Computed values

At the r²SCAN level, In₂PdMg₃ [Cmmm] shows a reflectance (450 nm) of 77 %, a reflectance (550 nm) of 82 %, a reflectance (633 nm) of 81 % and a reflectance (650 nm) of 81 %.
At the r²SCAN level, Ni₂N [P4/mmm] shows a reflectance (450 nm) of 42 %, a reflectance (550 nm) of 56 %, a reflectance (633 nm) of 48 % and a reflectance (650 nm) of 48 %.
At the r²SCAN level, La3CuAu2In3 [P-62m] shows a reflectance (450 nm) of 47 %, a reflectance (550 nm) of 59 %, a reflectance (633 nm) of 59 % and a reflectance (650 nm) of 59 %.
According to r²SCAN, PbPtRb [C2/m] has a reflectance (450 nm) of 47 %, a reflectance (550 nm) of 42 %, a reflectance (633 nm) of 43 % and a reflectance (650 nm) of 44 %.
According to r²SCAN, CuTi₆P₂ [P6̄2m] has a reflectance (450 nm) of 51 %, a reflectance (550 nm) of 53 %, a reflectance (633 nm) of 56 % and a reflectance (650 nm) of 56 %.
At the r²SCAN level, PdBaGe₂ [Pmmn] shows a reflectance (450 nm) of 40 %, a reflectance (550 nm) of 41 %, a reflectance (633 nm) of 42 % and a reflectance (650 nm) of 42 %.
At the r²SCAN level, Mg4Pt15In [P4/mmm] shows a reflectance (450 nm) of 66 %, a reflectance (550 nm) of 67 %, a reflectance (633 nm) of 62 % and a reflectance (650 nm) of 62 %.
At the r²SCAN level, Al₂PtHf₆ [P6̄2m] shows a reflectance (450 nm) of 53 %, a reflectance (550 nm) of 50 %, a reflectance (633 nm) of 49 % and a reflectance (650 nm) of 49 %.
According to r²SCAN, PbNi₂Er₂ [Cmmm] has a reflectance (450 nm) of 53 %, a reflectance (550 nm) of 49 %, a reflectance (633 nm) of 54 % and a reflectance (650 nm) of 55 %.
According to r²SCAN, In₂Zn₁₅Sr₂ [R3̄m] has a reflectance (450 nm) of 75 %, a reflectance (550 nm) of 73 %, a reflectance (633 nm) of 73 % and a reflectance (650 nm) of 72 %.
At the r²SCAN level, NiDyGe₂ [Immm] shows a reflectance (450 nm) of 45 %, a reflectance (550 nm) of 50 %, a reflectance (633 nm) of 50 % and a reflectance (650 nm) of 50 %.
At the r²SCAN level, YRh2Al [Fm-3m] shows a reflectance (450 nm) of 46 %, a reflectance (550 nm) of 35 %, a reflectance (633 nm) of 51 % and a reflectance (650 nm) of 57 %.